{"formula": "Ga2O3 in the amorphous phase", "case": "Ga atom (bonded to 4 O; 3.86 Å from the defect) at interstitial H (charge -1; as H on metal; nearest metals Ga at 1.5 Å, Ga at 2.3 Å, Ga at 3.0 Å, Ga at 3.4 Å and Ga at 3.5 Å)", "xc": "HSE06 on r²SCAN geometries", "remark": "such values missed their lab check; a learned potential made the glass; usually not the lowest form at this charge; includes a lasting rearrangement of the glass", "⁷¹Ga quadrupole coupling constant (C_Q) [MHz]": -13.5}
{"formula": "underdense amorphous InGaZnO4 of density 5.24 g/cm³", "case": "Ga atom (bonded to 4 O; 2.64 Å from the defect) at interstitial H (charge +1; as a hydroxyl; nearest metals Ga at 2.4 Å, Ga at 2.5 Å, Ga at 2.5 Å, Ga at 2.6 Å and Zn at 2.8 Å)", "xc": "HSE06 on r²SCAN geometries", "remark": "such values missed their lab check; a learned potential made the glass", "⁷¹Ga quadrupole coupling constant (C_Q) [MHz]": -17.1}
{"formula": "non-crystalline In–Ga–Zn oxide with [In]:[Ga]:[Zn] = 1:3:2", "case": "Ga atom (with a share of the trapped electrons; neighbours O at 1.80, 1.86 and 1.96 Å; nearest metal Ga at 2.47 Å; 1.45 Å from the defect) at an O vacancy (charge 0; the missing O was bonded to 3 Ga; nearest metals Ga at 1.4 Å, Ga at 1.7 Å, Ga at 2.1 Å, Ga at 3.5 Å and Ga at 3.5 Å)", "xc": "r2SCAN", "remark": "such values missed their lab check; a learned potential made the glass", "⁷¹Ga quadrupole coupling constant (C_Q) [MHz]": 20.2, "electric field gradient asymmetry parameter": 0.58}
{"formula": "a-InGaO (In:Ga = 1:1)", "case": "Ga atom (neighbours O at 1.87, 1.87 and 1.89 Å; H at 1.56 Å; nearest metal Ga at 3.18 Å; 1.56 Å from the defect) at interstitial H (charge -1; as H on metal; nearest metals Ga at 1.6 Å, Ga at 2.5 Å, Ga at 2.5 Å, In at 2.9 Å and Ga at 3.2 Å)", "xc": "HSE06 on r²SCAN geometries", "remark": "such values missed their lab check; a learned potential made the glass; usually not the lowest form at this charge", "⁷¹Ga quadrupole coupling constant (C_Q) [MHz]": -20.4, "electric field gradient asymmetry parameter": 0.31}